- aqueous oxidation of the Si-H bond of Si(OSiH3)3-H (a cluster model of silicon's native oxide) by H2O2 with NH3, stepwise oxidation mechanism, with 3 additional explicit waters, etchant as a preformed complex at 1 M: ωB97M-V/C-PCM//B3LYP-D4 (remark: this method missed its lab check; the change with temperature is unreliable) log10 k (Eyring, per bond, k in s⁻¹, 80 °C, 1 M preassociated etchant) -2.5
- bixbyite In2O3 [Ia-3], Ti on In's site next to interstitial O, in its lowest form at each charge: DD-r2SCAN (remark: the supercell may bias an open shell's anisotropy; not checked against measurements) minimum dE_f/dε over defect orientations for biaxial tensile strain in the (001) plane, q = +2, E_F at the VBM -51 meV/%, maximum dE_f/dε over defect orientations for biaxial tensile strain in the (001) plane, q = +2, E_F at the VBM -5 meV/%, dE_f/dε for uniaxial stress ∥ [110] (ε > 0 in tension, q = +2, E_F = E_VBM, min. over orientations) -45 meV/%, maximum strain derivative of the defect formation energy over orientations, uniaxial tension along [110], charge state +2, Fermi level at the VBM 9 meV/%
- reaction MoH2Cp2* → MoHCp2* + H* on Mo(110) precovered with 11.4 H per nm², slab cell with a surface area of 1.75 nm²: r2SCAN+rVV10//rev-vdW-DF2 (remark: the same calculation in rev-vdW-DF2 missed its lab check on clean surfaces' barriers; the clean surface's value is doubtful) change in transition-state energy from the clean surface, with both energies relative to the gas 1.26 eV
- c-Si, complex of a substitutional N impurity and a substitutional Zn impurity, charge 0, spin 1/2, about Cs symmetry, nucleus: N with 3 Si at 1.90 Å, part of the defect, 4.1 Å from the atom with the most spin: DFT-HSE06 smallest-magnitude principal value of the ¹⁴N hyperfine tensor 0.15 MHz, principal component of A(¹⁴N) with the second-largest magnitude -0.96 MHz, A(¹⁴N) principal value (largest in magnitude) -1.15 MHz, core polarisation term of the ¹⁴N isotropic HFCC -0.23 MHz
- Rh(111) with adsorbed CH₃NC(CH₃)NCH: rev-vdW-DF2 (remark: some starts fell apart, so it may be short-lived) q_Bader(ads) -0.34 e, ΔΦ_ads at an area of 1.01 nm² per adsorbate -1.55 eV, largest harmonic frequency of the adsorbed species 3052 cm⁻¹
- a-HfO₂ with a surface OH coverage of 6.7 per nm², reaction O-H* + Ru(dmpd)2 → O-Ru(dmpd)* + Hdmpd (Ru(dmpd)2 = bis(2,4-dimethylpentadienyl)ruthenium), in-plane cell area 1.19 nm²: optB88-vdW//r2SCAN+rVV10 (remark: r2SCAN+rVV10 missed its lab check on barriers; an approximate top, which may be no true saddle; one patch of a glass that a learned potential made; the saddle may be that of another motion) energy barrier with respect to the adsorbed state 1.33 eV, energy of the transition state with respect to the separated reactants -0.25 eV
- gas-phase reaction Mo((CH3)3CN)2(N(CH3)2)2 → MoH((CH3)3CN)2(N(CH3)2) + CH3NCH2: r2SCAN-D4//PBE0-D3(BJ) (remark: not checked against measurements) enthalpy of reaction at 298 K 158.4 kJ/mol
- Al [Fm3̄m, no. 225], Si on one Al site paired with F displaced from the center of a second, vacant Al site, separated by 3.34 Å, their lattice sites by 4.88 Å, 2 host atoms adjacent to both, 3 Al around F, 108-site supercell: DFT-r2SCAN (remark: this method missed its lab check on indium's pairs in Cu and Ag; may include binding to the vacancy beside F) binding energy E_b (positive values indicate an attractive interaction) 0.005 eV
- gas-phase dissociation Nb(OEt)2 → Nb(OEt) + OEt: B2GP-PLYP-D3(BJ)//ωB97X-D3(BJ) (remark: not checked against measurements; a structure keeps a stray imaginary mode) ΔE_diss(0 K) 5.35 eV
- bare Ru(0001), reaction [C4H7O]* + Ru(chd)(CO)3 → [C4H7O]Ru(chd)(CO)2* + CO (Ru(chd)(CO)3 = tricarbonyl(1,3-cyclohexadiene)ruthenium) at a full inhibitor layer of butanal (bound by butanal → C4H7O* + ½ H2; 3.8 per nm²), less one molecule per cell,, 1.57 nm² cell: r2SCAN+rVV10 (remark: not checked against measurements; the top may be a constrained point on the way into the layer) energy of the transition state with respect to the separated reactants -0.09 eV
- decomposition of adsorbed SiCl₃N(C(CH₃)(NCH₃))(CH₃) to adsorbed N,N'-dimethylacetamidinate and adsorbed SiCl₃ over Si-terminated CoSi₂(111), Me-amd: N,N'-dimethylacetamidinate: rev-vdW-DF2 (remark: this method missed its lab check; a lower, chelated state may have been missed; only an estimate, as no saddle converged) intrinsic activation energy of the surface step, from the adsorbed reactant 0.85 eV
- beta-Si₃N₄ [P6₃/m, no. 176], Si self-interstitial, charge +3, spin 1/2, about Cs symmetry, nucleus: N with 4 Si at 1.81 to 1.90 Å, 4.07 Å from the atom with the most spin: DFT-HSE06 ¹⁴N isotropic hyperfine coupling constant 1.09 MHz, dipolar hyperfine coupling T of ¹⁴N (A∥ = A_iso + 2T) 0.23 MHz, quadrupolar coupling constant C_Q for nitrogen-14 -0.68 MHz, quadrupolar asymmetry parameter η_Q 0.52, ∫(ρ↑ − ρ↓) dV over the atom's Voronoi cell 0.003 electrons, p-projected spin magnetization within the atom's PAW sphere 0.002 electrons